Simulation summary

RPBE//rev-vdW-DF2 run on (CH₃)₂NNH₂/Ir(111) precovered with hfac at a density of 1.9 nm⁻², 1.61 nm² cell, hfac: hexafluoroacetylacetonate (remark: the same calculation in rev-vdW-DF2 missed its lab check on clean surfaces; the clean surface's cell may differ in width) finished: adsorption energy penalty vs. the clean surface (positive = weaker binding) = 0.26 eV
optB88-vdW//rev-vdW-DF2 run on atomic H on Al/Sc-terminated Al₃Sc(111) precovered with 3.0 cyclopentadienyl (Cp) groups per nm², in-plane cell area 2.03 nm² (remark: the same calculation in rev-vdW-DF2 missed its lab check on clean surfaces; the surface itself rearranges; may include a further rebuilding of the surface; the clean surface's cell may differ in width) finished: adsorption energy penalty vs. the clean surface (positive = weaker binding) = 0.11 eV